DFT results

Task: estimate the transition-state theory on r²SCAN+rVV10 result for a single W adatom on Cu(111) (remark: this method missed its lab check on barriers; only a scale, as the barrier is under 3 kT).
Answer: jump rate per path along the easiest diffusion direction at 25 °C 6.1e+11 s⁻¹, jump rate per path along the easiest diffusion direction at 100 °C 6.9e+11 s⁻¹, jump rate per path along the easiest diffusion direction at 250 °C 8e+11 s⁻¹ and jump rate per path along the easiest diffusion direction at 400 °C 8.7e+11 s⁻¹

Task: estimate the transition-state theory on r²SCAN+rVV10 with PBEsol's prefactor result for an isolated Pt adatom on Pd(111) (remark: this method missed its lab check on barriers; the slab's magnetism may be an artefact).
Answer: jump rate per path along the easiest diffusion direction at 25 °C 4.3e+09 s⁻¹, jump rate per path along the easiest diffusion direction at 100 °C 1.4e+10 s⁻¹ and jump rate per path along the easiest diffusion direction at 250 °C 5.8e+10 s⁻¹

Task: estimate the transition-state theory on RPBE with r²SCAN+rVV10's prefactor result for a Cu adatom on bare TaC(100) (remark: the same calculation in r2SCAN+rVV10 missed its lab check on barriers).
Answer: jump rate per path along the easiest diffusion direction at 25 °C 2.3e+10 s⁻¹ and jump rate per path along the easiest diffusion direction at 100 °C 5.5e+10 s⁻¹

Task: estimate the transition-state theory on RPBE with r²SCAN+rVV10's prefactor result for a single Co atom adsorbed on Mo(110) at a biaxial strain of −1.5% (remark: not checked against measurements; functionals disagree on its spin).
Answer: jump rate per path along the easiest diffusion direction at 25 °C 73000 s⁻¹, jump rate per path along the easiest diffusion direction at 100 °C 2.4e+06 s⁻¹, jump rate per path along the easiest diffusion direction at 250 °C 1.3e+08 s⁻¹ and jump rate per path along the easiest diffusion direction at 400 °C 1.2e+09 s⁻¹

Task: estimate the transition-state theory on RPBE result for an isolated Co adatom on Co(0001) with in-surface Ru at a concentration of 1/4 ML (remark: not checked against measurements; the added element's arrangement is assumed).
Answer: jump rate per path along the easiest diffusion direction at 25 °C 930000 s⁻¹, jump rate per path along the easiest diffusion direction at 100 °C 1.9e+07 s⁻¹, jump rate per path along the easiest diffusion direction at 250 °C 5.7e+08 s⁻¹ and jump rate per path along the easiest diffusion direction at 400 °C 3.8e+09 s⁻¹

Task: estimate the transition-state theory on PBEsol with r²SCAN+rVV10's prefactor result for a single Ru adatom on W(110) with Sb in a quarter of its top layer (remark: not checked against measurements; the adatom is metastable, as it's lower once it enters or rearranges the surface; the adatom is partly embedded, or the surface buckles under it; the added element's arrangement is assumed).
Answer: jump rate per path along the easiest diffusion direction at 25 °C 3.9e-10 s⁻¹, jump rate per path along the easiest diffusion direction at 100 °C 9.2e-06 s⁻¹, jump rate per path along the easiest diffusion direction at 250 °C 0.88 s⁻¹ and jump rate per path along the easiest diffusion direction at 400 °C 510 s⁻¹

Task: estimate the transition-state theory on r²SCAN+rVV10 result for an isolated Ir adatom on Ir(111) with in-surface Ag at a concentration of 1/4 ML (remark: not checked against measurements; the added element's arrangement is assumed).
Answer: jump rate per path along the easiest diffusion direction at 25 °C 1.1e-17 s⁻¹, jump rate per path along the easiest diffusion direction at 100 °C 9.3e-12 s⁻¹, jump rate per path along the easiest diffusion direction at 250 °C 5.1e-05 s⁻¹ and jump rate per path along the easiest diffusion direction at 400 °C 0.28 s⁻¹

Task: estimate the transition-state theory on RPBE result for a single Cu adatom on one layer of pseudomorphic Ru on Ta(110) (remark: not checked against measurements; the clean slab's structure differs between functionals; the added element's arrangement is assumed; the prefactor is assumed, and may be tenfold off).
Answer: jump rate per path along the easiest diffusion direction at 25 °C 1700 s⁻¹, jump rate per path along the easiest diffusion direction at 100 °C 180000 s⁻¹, jump rate per path along the easiest diffusion direction at 250 °C 3.9e+07 s⁻¹ and jump rate per path along the easiest diffusion direction at 400 °C 8.3e+08 s⁻¹

Q: What does transition-state theory on r²SCAN+rVV10 give for a single Al adatom on Al(111) under 1.5% of biaxial tension (remark: not checked against measurements; only a scale, as the barrier is under 3 kT)?
A: The jump rate per path along the easiest diffusion direction at 25 °C is 4.4e+11 s⁻¹, the jump rate per path along the easiest diffusion direction at 100 °C is 6.8e+11 s⁻¹, the jump rate per path along the easiest diffusion direction at 250 °C is 1.1e+12 s⁻¹ and the jump rate per path along the easiest diffusion direction at 400 °C is 1.4e+12 s⁻¹.

Q: What does transition-state theory on r²SCAN+rVV10 give for an isolated W adatom on single-layer WS2 (remark: this method missed its lab check on barriers; the adatom is metastable, as it's lower once it enters or rearranges the surface)?
A: The jump rate per path along the easiest diffusion direction at 25 °C is 5.3e+06 s⁻¹, the jump rate per path along the easiest diffusion direction at 100 °C is 8.6e+07 s⁻¹, the jump rate per path along the easiest diffusion direction at 250 °C is 2e+09 s⁻¹ and the jump rate per path along the easiest diffusion direction at 400 °C is 1.2e+10 s⁻¹.

Q: What does transition-state theory on PBEsol with r²SCAN+rVV10's prefactor give for an isolated Pt adatom on single-layer MoS2 (remark: the same calculation in r2SCAN+rVV10 missed its lab check on barriers)?
A: The jump rate per path along the easiest diffusion direction at 25 °C is 6.1 s⁻¹, the jump rate per path along the easiest diffusion direction at 100 °C is 1400 s⁻¹, the jump rate per path along the easiest diffusion direction at 250 °C is 720000 s⁻¹ and the jump rate per path along the easiest diffusion direction at 400 °C is 2.3e+07 s⁻¹.

Task: estimate the transition-state theory on RPBE with PBEsol's prefactor result for an individual Ti adatom on the (0001) face of titanium (remark: the same calculation in r2SCAN+rVV10 missed its lab check on barriers).
Answer: jump rate per path along the easiest diffusion direction at 25 °C 5.2e+10 s⁻¹

Q: What does transition-state theory on rev-vdW-DF2 give for a single F adatom on bare β-Mo2N(001) (remark: the same calculation in r2SCAN+rVV10 missed its lab check on barriers)?
A: The jump rate per path along the easiest diffusion direction at 25 °C is 5.6e+06 s⁻¹, the jump rate per path along the easiest diffusion direction at 100 °C is 8.2e+07 s⁻¹, the jump rate per path along the easiest diffusion direction at 250 °C is 1.8e+09 s⁻¹ and the jump rate per path along the easiest diffusion direction at 400 °C is 9.9e+09 s⁻¹.

Task: estimate the transition-state theory on PBEsol with r²SCAN+rVV10's prefactor result for a single Co adatom on monolayer h-BN (remark: the same calculation in r2SCAN+rVV10 missed its lab check on barriers).
Answer: jump rate per path along the easiest diffusion direction at 25 °C 1.4e+08 s⁻¹, jump rate per path along the easiest diffusion direction at 100 °C 1.1e+09 s⁻¹, jump rate per path along the easiest diffusion direction at 250 °C 1.1e+10 s⁻¹ and jump rate per path along the easiest diffusion direction at 400 °C 4.2e+10 s⁻¹

Task: estimate the transition-state theory on PBEsol with r²SCAN+rVV10's prefactor result for a single Au adatom on Ag(111) (remark: the same calculation in r2SCAN+rVV10 missed its lab check on barriers).
Answer: jump rate per path along the easiest diffusion direction at 25 °C 3.7e+10 s⁻¹

Task: estimate the transition-state theory on r²SCAN+rVV10 result for an In adatom on bare InAs(110) (remark: this method missed its lab check on barriers).
Answer: jump rate per path along the easiest diffusion direction at 25 °C 8.9e+08 s⁻¹, jump rate per path along the easiest diffusion direction at 100 °C 3.9e+09 s⁻¹, jump rate per path along the easiest diffusion direction at 250 °C 2.1e+10 s⁻¹ and jump rate per path along the easiest diffusion direction at 400 °C 5.2e+10 s⁻¹

Q: What does transition-state theory on PBEsol with r²SCAN+rVV10's prefactor give for an isolated Cu adatom on Mg(0001) (remark: the same calculation in r2SCAN+rVV10 missed its lab check on barriers; only a scale, as the barrier is under 3 kT)?
A: The jump rate per path along the easiest diffusion direction at 25 °C is 1.4e+12 s⁻¹, the jump rate per path along the easiest diffusion direction at 100 °C is 1.5e+12 s⁻¹, the jump rate per path along the easiest diffusion direction at 250 °C is 1.7e+12 s⁻¹ and the jump rate per path along the easiest diffusion direction at 400 °C is 1.7e+12 s⁻¹.

Task: estimate the transition-state theory on RPBE with r²SCAN+rVV10's prefactor result for a single Cu adatom on Ru(0001) covered by one pseudomorphic Rh layer (remark: not checked against measurements; the added element's arrangement is assumed).
Answer: jump rate per path along the easiest diffusion direction at 25 °C 6.6e+10 s⁻¹

Task: estimate the transition-state theory on PBEsol with r²SCAN+rVV10's prefactor result for Rh/β-Si3N4(0001) (single adatom, clean surface) (remark: the same calculation in r2SCAN+rVV10 missed its lab check on barriers; the surface is metastable, as it has a lower form).
Answer: jump rate per path along the easiest diffusion direction at 25 °C 6.7e-28 s⁻¹, jump rate per path along the easiest diffusion direction at 100 °C 7.2e-20 s⁻¹, jump rate per path along the easiest diffusion direction at 250 °C 1e-10 s⁻¹ and jump rate per path along the easiest diffusion direction at 400 °C 1.2e-05 s⁻¹

Task: estimate the transition-state theory on RPBE with r²SCAN+rVV10's prefactor result for one Pt adatom on O/TiN(111) (θ_O = 1 ML, O on the sites of the next N layer) (remark: the same calculation in r2SCAN+rVV10 missed its lab check on barriers; the adatom is metastable, as it's lower once it enters or rearranges the surface; an idealized termination).
Answer: jump rate per path along the easiest diffusion direction at 25 °C 2.5e+07 s⁻¹, jump rate per path along the easiest diffusion direction at 100 °C 3.3e+08 s⁻¹, jump rate per path along the easiest diffusion direction at 250 °C 6.2e+09 s⁻¹ and jump rate per path along the easiest diffusion direction at 400 °C 3.2e+10 s⁻¹

Task: estimate the transition-state theory on rev-vdW-DF2 with r²SCAN+rVV10's prefactor result for a Pt adatom on bare AlN(10-10) (remark: the same calculation in r2SCAN+rVV10 missed its lab check on barriers).
Answer: jump rate per path along the easiest diffusion direction at 25 °C 1.5 s⁻¹, jump rate per path along the easiest diffusion direction at 100 °C 440 s⁻¹, jump rate per path along the easiest diffusion direction at 250 °C 280000 s⁻¹ and jump rate per path along the easiest diffusion direction at 400 °C 9.8e+06 s⁻¹

Task: estimate the transition-state theory on RPBE with r²SCAN+rVV10's prefactor result for an isolated Mo adatom on Au(100) (remark: the same calculation in r2SCAN+rVV10 missed its lab check on barriers; the adatom is metastable, as it's lower once it enters or rearranges the surface; functionals disagree on its spin).
Answer: jump rate per path along the easiest diffusion direction at 25 °C 0.56 s⁻¹, jump rate per path along the easiest diffusion direction at 100 °C 210 s⁻¹, jump rate per path along the easiest diffusion direction at 250 °C 170000 s⁻¹ and jump rate per path along the easiest diffusion direction at 400 °C 7.3e+06 s⁻¹

Q: What does transition-state theory on PBEsol with r²SCAN+rVV10's prefactor give for one Rh atom adsorbed on Si(111) with each topmost Si atom capped by a single F (remark: the same calculation in r2SCAN+rVV10 missed its lab check on barriers; it lies within the top layers, so is no ordinary adatom; an idealized termination)?
A: The jump rate per path along the easiest diffusion direction at 25 °C is 1.8e-22 s⁻¹, the jump rate per path along the easiest diffusion direction at 100 °C is 1.1e-15 s⁻¹, the jump rate per path along the easiest diffusion direction at 250 °C is 5.5e-08 s⁻¹ and the jump rate per path along the easiest diffusion direction at 400 °C is 0.0010 s⁻¹.

Q: What does transition-state theory on r²SCAN+rVV10 with PBEsol's prefactor give for an isolated Rh adatom on Rh(111) with in-surface Si at a concentration of 1/4 ML (remark: not checked against measurements; the slab's magnetism may be an artefact; the added element's arrangement is assumed)?
A: The jump rate per path along the easiest diffusion direction at 25 °C is 2.8e-06 s⁻¹, the jump rate per path along the easiest diffusion direction at 100 °C is 0.012 s⁻¹, the jump rate per path along the easiest diffusion direction at 250 °C is 160 s⁻¹ and the jump rate per path along the easiest diffusion direction at 400 °C is 31000 s⁻¹.